formula	symmetry	case	functional	remark	result
C<sub>4</sub>H<sub>6</sub>N<sub>11</sub>NaO<sub>2</sub>	C2/c, No. 15	electrons as charge carriers	r²SCAN + SOC	-	Seebeck coefficient at 300 K (doping 1e+18 per cm³) -701 μV/K; Seebeck coefficient at 300 K (doping 1e+19 per cm³) -503 μV/K; Seebeck coefficient at 300 K (doping 1e+20 per cm³) -306 μV/K; Seebeck coefficient at 300 K (doping 1e+21 per cm³) -118 μV/K
TlC<sub>6</sub>OF<sub>5</sub>	P-1, No. 2	electrons as charge carriers	r²SCAN + SOC	-	Seebeck coefficient at 300 K (doping 1e+18 per cm³) -452 μV/K; Seebeck coefficient at 300 K (doping 1e+19 per cm³) -258 μV/K; Seebeck coefficient at 300 K (doping 1e+20 per cm³) -96 μV/K; Seebeck coefficient at 300 K (doping 1e+21 per cm³) -20 μV/K
Zr<sub>2</sub>TiSnO<sub>8</sub>	P2, No. 3	electrons as charge carriers	HSE06 + SOC	-	Seebeck coefficient at 300 K (doping 1e+18 per cm³) -675 μV/K; Seebeck coefficient at 300 K (doping 1e+19 per cm³) -477 μV/K; Seebeck coefficient at 300 K (doping 1e+20 per cm³) -282 μV/K; Seebeck coefficient at 300 K (doping 1e+21 per cm³) -108 μV/K
CaAg<sub>2</sub>V<sub>4</sub>O<sub>12</sub>	P4/nbm, No. 125	hole carriers	r²SCAN + SOC	The holes are so heavy that they may hop rather than move in bands, which the calculation assumes	Seebeck coefficient at 300 K (doping 1e+18 per cm³) 670 μV/K; Seebeck coefficient at 300 K (doping 1e+19 per cm³) 472 μV/K; Seebeck coefficient at 300 K (doping 1e+20 per cm³) 281 μV/K; Seebeck coefficient at 300 K (doping 1e+21 per cm³) 123 μV/K
beta1-NiZn	-	hole carriers	r²SCAN + SOC	The undoped crystal's own electrons and holes change the coefficient by 10 μV/K or more up to 10²¹ per cm³ at 300 K, up to 10²¹ at 600 K and up to 10²¹ at 900 K, and the second set's often at heavier doping and lower temperature too. Those values, of which some even have their sign reversed, hang on the overlap, and on giving electrons and holes the same relaxation time	Seebeck coefficient at 300 K (doping 1e+18 per cm³) -3 μV/K; Seebeck coefficient at 300 K (doping 1e+19 per cm³) -3 μV/K; Seebeck coefficient at 300 K (doping 1e+20 per cm³) -3 μV/K; Seebeck coefficient at 300 K (doping 1e+21 per cm³) -3 μV/K
TeSe<sub>4</sub>	Cc, No. 9	electrons as charge carriers	r²SCAN + SOC	The undoped crystal's own electrons and holes change the coefficient by 10 μV/K or more up to 10¹⁸ per cm³ at 600 K and up to 10¹⁹ at 900 K, and the second set's often at heavier doping and lower temperature too. Those values, of which some even have their sign reversed, hang on the gap, and on giving electrons and holes the same relaxation time. r2SCAN usually makes a gap too narrow. HSE06 gives these bands a gap of 1.09 eV	Seebeck coefficient at 300 K (doping 1e+18 per cm³) -602 μV/K; Seebeck coefficient at 300 K (doping 1e+19 per cm³) -404 μV/K; Seebeck coefficient at 300 K (doping 1e+20 per cm³) -213 μV/K; Seebeck coefficient at 300 K (doping 1e+21 per cm³) -66 μV/K
gamma′-GaSe	-	electrons as charge carriers	HSE06 + SOC	-	Seebeck coefficient at 300 K (doping 1e+18 per cm³) -252 μV/K; Seebeck coefficient at 300 K (doping 1e+19 per cm³) -103 μV/K; Seebeck coefficient at 300 K (doping 1e+20 per cm³) -84 μV/K; Seebeck coefficient at 300 K (doping 1e+21 per cm³) -45 μV/K
Ag<sub>2</sub>SnSiS<sub>4</sub>	Pmn2<sub>1</sub>, No. 31	electrons as charge carriers	HSE06 + SOC	-	Seebeck coefficient at 300 K (doping 1e+18 per cm³) -527 μV/K; Seebeck coefficient at 300 K (doping 1e+19 per cm³) -332 μV/K; Seebeck coefficient at 300 K (doping 1e+20 per cm³) -156 μV/K; Seebeck coefficient at 300 K (doping 1e+21 per cm³) -43 μV/K
Li<sub>3</sub>(TeO<sub>3</sub>)(OH)	P2<sub>1</sub>/m, No. 11	electrons as charge carriers	HSE06 + SOC	-	Seebeck coefficient at 300 K (doping 1e+18 per cm³) -658 μV/K; Seebeck coefficient at 300 K (doping 1e+19 per cm³) -460 μV/K; Seebeck coefficient at 300 K (doping 1e+20 per cm³) -265 μV/K; Seebeck coefficient at 300 K (doping 1e+21 per cm³) -92 μV/K
Ba<sub>3</sub>Zn<sub>2</sub>As<sub>4</sub>	C2/m, No. 12	electrons as charge carriers	HSE06 + SOC	-	Seebeck coefficient at 300 K (doping 1e+18 per cm³) -5 μV/K; Seebeck coefficient at 300 K (doping 1e+19 per cm³) -17 μV/K; Seebeck coefficient at 300 K (doping 1e+20 per cm³) -73 μV/K
ZnC<sub>2</sub>O<sub>4</sub>N<sub>4</sub>H<sub>6</sub>	Pc, No. 7	hole carriers	r²SCAN + SOC	-	Seebeck coefficient at 300 K (doping 1e+18 per cm³) 692 μV/K; Seebeck coefficient at 300 K (doping 1e+19 per cm³) 495 μV/K; Seebeck coefficient at 300 K (doping 1e+20 per cm³) 305 μV/K; Seebeck coefficient at 300 K (doping 1e+21 per cm³) 147 μV/K
Ag2SnSiTe4	Fmm2	holes	r²SCAN + SOC	The undoped crystal's own electrons and holes change the coefficient by 10 μV/K or more up to 10¹⁸ per cm³ at 600 K and up to 10¹⁹ at 900 K, and the second set's often at heavier doping and lower temperature too. Those values, of which some even have their sign reversed, hang on the gap, and on giving electrons and holes the same relaxation time. r2SCAN usually makes a gap too narrow. HSE06 gives these bands a gap of 0.70 eV	Seebeck coefficient at 300 K (doping 1e+18 per cm³) 499 μV/K; Seebeck coefficient at 300 K (doping 1e+19 per cm³) 309 μV/K; Seebeck coefficient at 300 K (doping 1e+20 per cm³) 146 μV/K; Seebeck coefficient at 300 K (doping 1e+21 per cm³) 50 μV/K